| crystal | space group | functional | formation enthalpy [eV/atom] |
|---|---|---|---|
| CuPt-ordered InGaSb2 | R3m | r²SCAN | -0.21 |